lanthanum iron nickel oxide La2FeNiO6 (R-3) by DFT-PBEsol => elastic stiffness c13 132.9 GPa, elastic stiffness c33 300.7 GPa, elastic stiffness c44 55.21 GPa, maximum local spin moment 2.036 μ_B, ν (Hill average) 0.400, v_L (polycrystal) 5.750 km s⁻¹
CuNiIn3 (P3m1), on the lattice of PdNiIn3 by DFT-HSE06 => mean density of states in a window of roughly ±0.2 eV centred on E_F 0.207 states/eV per atom
lanthanum aluminum sulfide La2Al2S (R-3m) by DFT-PBEsol (remark: without LO-TO splitting) => maximum zone-center phonon frequency (no LO-TO splitting) 418 1/cm
gallium arsenide GaAs, +4.5% uniaxial strain along [001] by DFT-r2SCAN => crystal density 5.177 g cm⁻³, average nearest-neighbor distance 2.472 Å, shortest As nearest-neighbour distance 2.472 Å, longest As–X distance (X = first-shell neighbor) 2.472 Å, average lateral strain -1.220 % [experiment: unstrained GaAs (F-43m): density = 5.318 g/cm³ (298 K)]
Hg4STe3 (R3m) by PET-OMat-S (machine-learned potential) => bulk modulus B 35 GPa
Tl2HSBr (P4mm) by DFT (LDA) (remark: doubtful) => zero-frequency electronic refractive index (directional average) 2.734
TiGa2Al intermetallic (I-4m2), on the lattice of ZrGa2Al by HSE03+SOC => mean density of states in a window of roughly ±0.2 eV centred on E_F 0.342 states/eV per atom, Fermi-surface average of v_F 6.276 10⁵ m/s
magnesium zinc oxide Mg2ZnO3 (Immm) by DFT (LDA) => calculated bandgap energy 2.88 eV
NbMoAgAl5 intermetallic (Pmm2) by DFT-HSE06 (remark: doubtful: it includes the strain energy of another functional's geometry) => formation energy -0.31 eV/atom
Ca2Co2Ge2C (C2/m) by DFT-PBEsol (remark: without LO-TO splitting) => maximum zone-center phonon frequency (no LO-TO splitting) 908 1/cm
iron cobalt aluminum carbide FeCo2AlC (P4/mmm), +1% biaxial strain in the (100) plane by DFT-HSE06 => magnetic moment per atom 1.01 Bohr magnetons per atom
Li2ZrCl6 (R-3) by MGGAC => calculated bandgap energy 4.37 eV
ZrRhPdAu intermetallic (Pmmm), +1.6% uniaxial strain along [010] by DFT (LDA) => volume 15.7 Å³/atom
Ga3Al4P6Sb (R3m) by DFT-PBEsol (remark: without LO-TO splitting) => maximum zone-center phonon frequency (no LO-TO splitting) 451 1/cm
TaAl (P4/nmm), on the lattice of WAl by DFT-r2SCAN => mean density of states in a window of roughly ±0.2 eV centred on E_F 0.690 states/eV per atom, Fermi-surface average of v_F 4.872 10⁵ m/s, ħω_p (directional average) 5.673 eV, ab-plane unscreened plasma frequency 6.163 eV, Drude plasma frequency for light polarized along c 4.538 eV, direction-averaged ρλ 8.110 10⁻¹⁶ Ω m²
cesium thallium oxide CsTlO2 (R-3m), -2.25% biaxial strain in the (0001) plane by SevenNet-0 (machine-learned potential) => E_strained − E_unstrained 8.347 meV/atom, ⟨σ_∥⟩ (tension positive) -3.236 GPa
lithium strontium phosphide LiSrP (P4/nmm) by DFT (LDA) => formation energy -1.07 eV/atom
InGaAl2AsPSb2 (P1) by MACE-MPA-0 (machine-learned potential) => formation energy -0.25 eV/atom
HfZr2C3 (P3m1), -0.8% biaxial strain in the (0001) plane by DFT-HSE06 => calculated smallest valence-to-conduction band gap at the same k-point 0.876 eV, E_strained − E_unstrained 1.673 meV/atom, ⟨σ_∥⟩ (tension positive) -2.088 GPa
TlPbTeBr (R3m) by DFT-PBEsol => Θ_D (elastic) 122.7 K
Hg2Zn4TeSSe4 (C2), +3.6% shear strain between [100] and [010] by DFT-r2SCAN => calculated bandgap energy 0.75 eV
LiScCu4 intermetallic (F-43m) by PET-OMAD-S (machine-learned potential) => volume 13.6 Å³/atom
Ba2MgIn3 (Cm), at 0.5 GPa by DFT-PBEsol => mean density of states in a window of roughly ±0.2 eV centred on E_F 0.578 states/eV per atom
Ti3Al3Si2C4 (P-3m1) by mBEEF => volume 11.8 Å³/atom
RaSrPd2O6 (P3m1) by DFT-PBEsol => volume 14.8 Å³/atom
Li6PO5F (F-43m) by DFT-r2SCAN => crystal density 2.144 g cm⁻³, average nearest-neighbor distance 1.834 Å, lattice constant a 8.101 Å, avg. NN distance at the F site (12 neighbors) 2.867 Å
lanthanum iridium germanide LaIrGe (P4/nmm) by DFT-HSE06 (remark: without LO-TO splitting) => maximum zone-center phonon frequency (no LO-TO splitting) 228 1/cm
scandium gallium nitride ScGaN2 (P4/nmm), on the lattice of ScInN2 by rSCAN => calculated bandgap energy 1.14 eV
NaAg2TlCl6 (R3) by DFT-HSE06 => formation energy -0.93 eV/atom
Sn7GeAs8Se8 (P2), at 4 GPa by PET-OMat-S+D3(BJ) (machine-learned potential) (remark: without LO-TO splitting) => maximum zone-center phonon frequency (no LO-TO splitting) 286 1/cm
AgCuZnGeTe4 (I-4), -0.75% biaxial strain in the (001) plane by DFT (LDA) => mean density of states in a window of roughly ±0.2 eV centred on E_F 0.120 states/eV per atom
magnesium nickel oxide MgNiO2 (I41/amd), +2% biaxial strain in the (001) plane by DFT-HSE06 (remark: not the ground state; without LO-TO splitting) => maximum zone-center phonon frequency (no LO-TO splitting) 537 1/cm